{"compound": "aqueous conversion of [Ta(C3H2O4)(OH)3(H2O)] (distorted octahedral, singlet, ligand bound by 2 carboxyl O) to [Ta(C3H3O4)(OH)4(H2O)] (octahedral, singlet, ligand bound by 1 carboxyl O, protonated at carboxyl O)", "system": "balanced by liquid water; ligand, in any protonation state: malonate", "method": "ωB97M-V/SMD//B3LYP-D4 with no outer waters", "remark": "not checked against measurements", "ΔG°(25 °C) [kJ/mol]": 15.9}
{"compound": "single Ca atom on unsupported graphene with one V_C point defect", "method": "rev-vdW-DF2 on r2SCAN+rVV10 geometries", "remark": "the same calculation in r2SCAN+rVV10 missed its lab check", "binding energy at the most stable site, relative to the free atom (positive = bound) [eV]": 3.58, "ETS (through-sheet penetration, free atom = 0) [eV]": 2.21, "most favourable site energy, adatom on the perfect sheet taken as zero [eV]": -2.67, "transition-state energy for passing through the sheet, relative to an adatom on the pristine sheet [eV]": 3.13}
{"compound": "Zr-Al compound Zr4Al3", "space_group": "P6/mmm", "system": "Al on Zr's site paired with interstitial Zr, lowest such form found", "method": "RPBE + dilute-defect thermodynamics with r2SCAN vibrations", "remark": "not checked against measurements", "lg cd at thermal equilibrium, 400 °C, stoichiometric material, cd per lattice site": -28.1, "log10 of the equilibrium defect concentration per lattice site at 400 °C with 0.2 at.% excess Al": -24.1, "log10 of the equilibrium defect concentration per lattice site at 400 °C with 0.2 at.% excess Zr": -32.0}
{"compound": "the reaction CCHC* → CHC* + C* on Rh(111) precovered with 4.0 CO per nm²", "system": "1.01 nm² cell", "method": "optB88-vdW//rev-vdW-DF2", "remark": "the same calculation in rev-vdW-DF2 missed its lab check on clean surfaces' barriers", "forward barrier Ea,fwd, referenced to the adsorbed reactant [eV]": 1.27, "reverse activation energy relative to the separately adsorbed products [eV]": 1.03, "ETS(covered) − ETS(clean), both relative to the gas phase [eV]": 0.14}